First-principles data

[HSE06] gallium(III) nitride (GaN), interstitial Ni (Ni_i) diffusion, path: the lowest for long-range travel within one plane, charge 0 (remark: not checked against measurements): migration barrier = 0.91 eV, migration volume (positive if pressure raises the barrier) = 0.3 Å³, slope of the migration barrier with tensile biaxial strain in the (001) plane = 57 meV/%, slope of the migration barrier with tensile strain under uniaxial stress along [100] (minimum over orientations) = -4 meV/%, slope of the migration barrier with tensile strain under uniaxial stress along [100] (maximum over orientations) = 34 meV/%
[B2GP-PLYP-D3(BJ)//ωB97X-D3(BJ)] the gas-phase dissociative ionization e⁻ + WCp(CO)2(NO) → WCp(CO)(NO)⁺ + CO + 2 e⁻ (remark: not checked against measurements; spin-contaminated): thermochemical threshold energy at 0 K = 10.57 eV
[HSE06 on r2SCAN+rVV10 geometries] aluminum-doped tetragonal HfO2 (space group P42/nmc) with Al on 6.25% of its cation sites and compensating vacancies on 1.56% of its O sites, epitaxial constraint: polar phase (111), biaxial strain -1%, orientation of lowest energy for this phase, 1 SQS, Hf30Al2O63 (remark: the same calculation in r2SCAN+rVV10 missed its lab check; the tetragonal cell is distorted, and is tetragonal only on average): energy relative to the polar Pca21 film = 4.2 meV per formula unit
[scalar-relativistic ωB97M-V] an isolated pair of neutral Zn and In atoms, lowest electronic state found, relative to the separate atoms (remark: not checked against measurements): interaction energy (2.2 Å apart) = 0.872 eV, interaction energy (2.4 Å apart) = 0.194 eV, interaction energy (2.6 Å apart) = -0.091 eV